According to rev-vdW-DF2 on r²SCAN+rVV10 geometries, one NH3 molecule in phosphorus-doped oxide (PSG) with 1 P per 8 Si (Si32P4O74 cell) (remark: not checked against measurements; the glass is a bond-switching model) has a median lowest-site insertion energy E_ins (5 cells, free-gas reference, negative = bound) of -0.72 eV.

According to rev-vdW-DF2 on r²SCAN+rVV10 geometries, one triplet O2 molecule in organosilicate glass (SiCOH) with CH3/Si = 2/3 (Si27C18O45H54 model) (remark: not checked against measurements; the glass is a bond-switching model; the search can miss sites where the gas takes an electron or reacts) has a median lowest-site insertion energy E_ins (5 cells, free-gas reference, negative = bound) of -0.23 eV.

At the r²SCAN on r²SCAN+rVV10 geometries level, one H2O molecule in densified amorphous SiO2 (remark: not checked against measurements; the glass is a bond-switching model) shows a median lowest-site insertion energy E_ins (5 cells, free-gas reference, negative = bound) of -0.37 eV.